DFT results

| Crystal | System | Theory | Zn–O nearest-neighbour bond length for charge +2 [Å] | Zn–O nearest-neighbour bond length for charge 0 [Å] | Zn–O nearest-neighbour bond length for charge -2 [Å] |
|---|---|---|---|---|---|
| MgAl2O4 spinel | Zn interstitial defect (Zn_i) | HSE06 | 1.85 | 1.88 | 2.02 |